## NaBaHgAs in F-43m
PET-OMAD-S (machine-learned potential) results
lowest zone-center optical phonon frequency (negative if imaginary): 55.60 1/cm

## ordered Sc0.5In0.5N in P4/nmm, biaxially strained by +0.75% in the (001) plane
r²SCAN results
average volume per atom: 12.2 Å3/atom

## Hf2PtAl3 in Cmmm, in the Ti2PtAl3 lattice
PET-OMat-S (machine-learned potential) results
remark: without LO-TO splitting
highest-frequency Γ mode without LO–TO splitting: 369 1/cm

## Hf2GaN in R-3m
rev-vdW-DF2 results
formation energy: -1.20 eV per atom